Calculated properties

[HSE06] θ-Al2O3 [C2/m], Ga on Al's site next to N on O's site, charge 0, spin 1/2, on the Al site with 4 O at a mean 1.77 Å and the O site with 3 Al at a mean 1.79 Å, about C1 symmetry, nucleus: Al with 3 O at 1.75 to 1.79 Å and 1 N at 1.82 Å, 1.82 Å from the atom with the most spin (remark: the isotropic part lacks core polarization): principal ²⁷Al hyperfine coupling of smallest magnitude = -32.6 MHz, aluminum-27 A-tensor principal value ranked second by magnitude = -33.7 MHz, largest-magnitude principal value of the ²⁷Al hyperfine tensor = -35.6 MHz
[HSE06] wurtzite aluminium nitride [P6_3mc, hexagonal], V_Al-Mg_Al complex, charge -1, spin 3/2, about Cs symmetry, nucleus: Al with 4 N at 1.83 to 1.90 Å, 1.83 Å from the atom with the most spin, mean of 2 alike (remark: the isotropic part lacks core polarization): principal ²⁷Al hyperfine coupling of smallest magnitude = -8.23 MHz, aluminum-27 A-tensor principal value ranked second by magnitude = -9.66 MHz, largest-magnitude principal value of the ²⁷Al hyperfine tensor = -9.93 MHz
[HSE06] zircon-type ZrSiO4, H_i-Al_Si complex, charge +1, spin 1/2, about C1 symmetry, nucleus: Al with 4 O at 1.68 to 1.81 Å, part of the defect, 1.81 Å from the atom with the most spin (remark: the isotropic part lacks core polarization): principal ²⁷Al hyperfine coupling of smallest magnitude = -18.1 MHz, aluminum-27 A-tensor principal value ranked second by magnitude = -22.2 MHz, largest-magnitude principal value of the ²⁷Al hyperfine tensor = -22.9 MHz
[HSE06] hexagonal La2O3 [P-3m1], Al on La's site next to N on O's site, charge 0, spin 1/2, on the O site with 6 La at a mean 2.73 Å, about Cs symmetry, nucleus: Al with 4 O at 1.79 to 1.81 Å, part of the defect, 3.57 Å from the atom with the most spin (remark: this charge is never the stable one; the isotropic part lacks core polarization): principal ²⁷Al hyperfine coupling of smallest magnitude = -1.00 MHz, aluminum-27 A-tensor principal value ranked second by magnitude = -2.14 MHz, largest-magnitude principal value of the ²⁷Al hyperfine tensor = -2.24 MHz